DD-PBE0 on HSE06 geometries gives Ga on Mg's site next to Sc on Mg's site in MgO (Fm-3m) (charge +1, spin 1/2, about C2v symmetry, nucleus: Mg with 6 O at 2.07 to 2.11 Å, 4.24 Å from the atom with the most spin, mean of 2 alike) (remark: this charge is never the stable one; the isotropic part lacks core polarization) a ²⁵Mg isotropic hyperfine coupling constant of -5.63 MHz and an anisotropic ²⁵Mg hyperfine coupling constant b (A∥ = a + 2b) of -0.33 MHz.